First-principles data

- substitutional hydrogen on an oxygen site, H_O, in amorphous indium gallium zinc oxide (In:Ga:Zn = 4:2:3), avg. over sites: r2SCAN + transition-state theory (remark: a learned potential made the glass; not checked against measurements; in r2SCAN it would probably ionise first at some sites) log10(k/s⁻¹) of the lowest-barrier metal-to-metal H hop at 100 °C, q = +1 -9.2, log10(k/s⁻¹) of the lowest-barrier metal-to-metal H hop at 250 °C, q = +1 -2.8, log10(k/s⁻¹) of the lowest-barrier metal-to-metal H hop at 400 °C, q = +1 0.8
- the reaction MoO2Br2* → MoOBr2* + O* on Mo(110) precovered with 3.6 C2H5 per nm², 1.12 nm² cell: rev-vdW-DF2 (remark: the layer rearranges into a higher form than its reference, and a lower one may exist) ZPE correction to E_a,fwd -0.01 eV
- aqueous-phase conversion of [Ru(C2H3O2)(H2O)5]⁺ to [Ru(C2H3O2)(OH)(H2O)4] with release of H⁺, ligand, in any protonation state: acetate: PBE0-D3(BJ)/SMD//B3LYP-D4 with no outer waters and a literature proton hydration energy (remark: the same calculation in ωB97M-V/SMD missed its lab check; the method's mean absolute error on like measurements is 4.1 log units) pKa (25 °C) 12.6
- Ti/Cu(100) (single adatom, 1.5% biaxial compression): transition-state theory on RPBE with r2SCAN+rVV10's prefactor (remark: not checked against measurements) adatom hop rate per path along the easy diffusion direction at 25 °C 190000 s⁻¹, adatom hop rate per path along the easy diffusion direction at 100 °C 5.5e+06 s⁻¹, adatom hop rate per path along the easy diffusion direction at 250 °C 2.5e+08 s⁻¹, adatom hop rate per path along the easy diffusion direction at 400 °C 2.1e+09 s⁻¹
- the reaction Hf(NH3)Cl* → HfCl* + NH3* on Hf/N-terminated HfN(100): harmonic transition-state theory on r2SCAN+rVV10//rev-vdW-DF2 (remark: the same calculation in rev-vdW-DF2 missed its lab check on barriers; the saddle is mainly another motion than the bond's breaking) log10 of the forward rate coefficient in s⁻¹ at 200 °C 4.8, log10 of the forward rate coefficient in s⁻¹ at 300 °C 6.1, log10 of the forward rate coefficient in s⁻¹ at 400 °C 7.1, log10 of the reverse rate constant in s⁻¹ at 300 °C, per site at unit coverages 7.4
- low-cristobalite SiO2 (101) facet terminated by single silanols at 4.9/nm², N atom (in a molecule with no bond to the surface; bonded to 2 C and Hf; accepting an H bond from O; one of 4 alike) of intact adsorbed Hf(NEt2)4, adsorbed at an areal density of 0.61/nm²: r2SCAN ΔSCF on r2SCAN+rVV10 geometries (remark: not checked against measurements; at best metastable, as a reacted form is lower) N 1s binding-energy shift relative to gas-phase Hf(NEt2)4 (N bonded to 2 C and Hf) 0.29 eV
- an extra O atom in amorphous Ni50Zr50, in one cell, at the highest saddle of the easiest endless path, with nearby atoms Ni 1.99, Zr 2.08, Zr 2.21, Zr 2.46, Zr 2.50 Å away, without zero-point energy: RPBE on rescaled r2SCAN geometries (remark: not checked against measurements; for H in metallic glasses such barriers are mostly above the measured ones; a learned potential made the glass) E_a,perm (per atom, vs. triplet O2 gas) -2.83 eV
- amorphous oxide of Ga and Zn in the atomic ratio 5:1, O atom (bonded to 3 Ga; 3.20 Å from the defect) at interstitial H (charge +1; as a hydroxyl; nearest metals Ga at 2.4 Å, Ga at 2.4 Å, Ga at 2.5 Å, Ga at 2.9 Å and Zn at 3.1 Å): r2SCAN meta-GGA (remark: not checked against measurements; a learned potential made the glass; without the cell's charged background, about 0.2 eV higher per unit of positive charge; with the core hole its sign may differ) initial-state O 1s core-level binding energy shift relative to the O average in the defect-free film 1.16 eV, initial-state O 1s core-level binding energy shift relative to the same atom in the defect-free structure 0.07 eV